Simulation summary

Within DFT-PBEsol, Ta2NbVO8 (C222) is found to have a ρ_calc of 6.916 g/cm3, a mean nearest-neighbour (NN) spacing of 1.993 Å, a cell parameter a of 5.555 Å, a b of 9.859 Å, a unit-cell edge length c of 5.557 Å and a mean nearest-neighbour (NN) distance of niobium for a coordination number of 6 of 2.032 Å.